## TaIr2Ga [P4/mmm]
r2SCAN results
formation energy: -0.64 eV atom⁻¹

## WNb3S8 [No. 166]
rVV10 results
formation energy: -1.00 eV atom⁻¹

## Nb4B2SnS [No. 187]
LDA results
formation energy: -0.77 eV atom⁻¹

## RhMo2S2Se4 [No. 156]
r2SCAN results
remark: doubtful: it includes the strain energy of another functional's geometry
formation energy: -0.53 eV atom⁻¹

## Cu2HOCl [No. 99]
MS1 results
remark: doubtful: it includes the strain energy of another functional's geometry
formation energy: -0.34 eV atom⁻¹

## NiRbSe2 [No. 119]
PET-OMat-S (machine-learned potential) results
formation energy: -0.50 eV atom⁻¹

## GaAl3SbAs3 [Pmm2]
PBEsol results
formation energy: -0.32 eV atom⁻¹

## Sn4AuCuPd4 [No. 12]
OFR2 results
remark: doubtful: it includes the strain energy of another functional's geometry
formation energy: -0.35 eV atom⁻¹